Calculated properties

compound & space group & system & theory & remark & result \\
\hline
interfacial Ge in the Rh(111)/SiO$_{2}$(0001) coincidence interface (crystalline SiO$_{2}$, α-quartz structure, O-terminated) & - & solute coverage 1 atom per 0.81 nm², 13:4 coincidence cell, 13.9° rotation, SiO$_{2}$ strained -1.5% and -1.5% & r2SCAN meta-GGA & not checked against measurements; an idealized interface, with no sites tried inside the SiO2; may depend strongly on the coverage; the host has moments that may be an artifact; the fracture surfaces are metastable; the bare oxygen-rich face may have a lower form & free-surface segregation energy from a substitutional site in bulk Rh (negative if bound) (solute on the Rh fracture surface) -1.93 eV \\
half-monolayer (2×1)-O structure on W(110), with O in threefold-coordinated hollows, after adsorbing Cl at an areal density of 7.1 × 10¹⁴ cm⁻² & - & 1.13 nm² surface cell & r2SCAN+rVV10 & a rebuilt layer, which a real surface needn't reach & number of broken back bonds in the cell 8 \\
TiTaN$_{2}$ & I4$_{1}$/amd, No. 141 & vacancy-mediated migration of zinc, ordered alloy, substitutional on the N site, paired with a N vacancy & r2SCAN meta-GGA & - & Bader charge of Zn (at the transition state) -0.65 e; magnetic moment of Zn (at the transition state) 0 μB; relaxation volume (at the transition state) 14.1 Å³; shortest Zn-N distance (at the transition state) 1.86 Å; shortest Zn-Ti distance (at the transition state) 2.35 Å; shortest Zn-Ta distance (at the transition state) 2.36 Å \\
OH-terminated α-cristobalite SiO$_{2}$(101) bearing 4.9 single Si–OH groups per square nanometer & - & C atom (in C2H7NOSb; bonded to 3 H and N; C-N 1.47 Å) of the adsorbed product of the step O-Sb(NMe2)2* + H2O → O-Sb(NMe2)(OH)* + HNMe2 (earlier: Sb(NMe2)3 binds at O-H and loses NMe2 as HNMe2), adsorbate coverage of 0.61 per nm² & PBEsol ΔSCF on r2SCAN+rVV10 geometries & its lab check passed, but had no case like this; the product may have lower forms; less sure, as electrons probably drifted into a level that the hole pulls down & core-level C 1s binding energy (from the vacuum level of the adsorbate-free surface, calibrated to one measured line) 291.91 eV \\
zircon (ZrSiO$_{4}$) & - & phosphorus-lanthanum pair (P$_{Si}$–La$_{Zr}$), charge 0, atom: O with 1 P at 1.55 Å and 2 Zr at 2.22 to 2.31 Å, 1.5 Å from the defect & r2SCAN ΔSCF & such values missed their lab check & core-level O 1s binding-energy shift (relative to the perfect crystal) 1.06 eV; initial-state part of the O 1s shift (relative to the perfect crystal) 0.85 eV; final-state (screening) part of the O 1s shift (relative to the perfect crystal) 0.21 eV \\
amorphous In-Zn-O with In:Zn = 1:1 & - & O atom (of a hydroxyl; neighbours Zn at 2.03 Å (which has 4 O), In at 2.22 Å (6 O), In at 2.41 Å (5 O); H at 0.980 Å; 0.98 Å from the defect) at interstitial H (charge +1; as a hydroxyl; nearest metals In at 2.4 Å, Zn at 2.4 Å, In at 2.7 Å, Zn at 2.7 Å and In at 2.7 Å) & HSE06 ΔSCF on r2SCAN geometries & a learned potential made the glass; without the cell's charged background, about 0.2 eV higher per unit of positive charge & core-level O 1s binding-energy shift (relative to its element's mean in the defect-free film) 1.61 eV \\
TiAlN$_{2}$ & I4$_{1}$/amd, No. 141 & interstitial carbon (C$_{i}$) diffusion, stable site: C on an N site with the N kicked out, topmost saddle of the 3D hopping network, C surrounded by 2 N, 1 Al and 1 Ti & r2SCAN meta-GGA & - & shortest C-N distance 1.61 Å; shortest C-Al distance 1.78 Å; shortest C-Ti distance 1.84 Å; distance of C from the nearest ideal Al site 1.28 Å; length of C's hop 2.19 Å \\
gaseous Ni(OH)(acac) & - & name: (acetylacetonato)(hydroxo)nickel & G0W0@ωB97X-D3(BJ)//ωB97X-D3(BJ) & not checked against measurements & binding energy of occupied level 25 (counted from the highest, with levels of like energy grouped) 14.6 eV; binding energy of occupied level 26 (counted from the highest, with levels of like energy grouped) 14.9 eV; binding energy of occupied level 27 (counted from the highest, with levels of like energy grouped) 15.2 eV; binding energy of occupied level 28 (counted from the highest, with levels of like energy grouped) 15.2 eV; binding energy of occupied level 29 (counted from the highest, with levels of like energy grouped) 15.6 eV; binding energy of occupied level 30 (counted from the highest, with levels of like energy grouped) 15.6 eV \\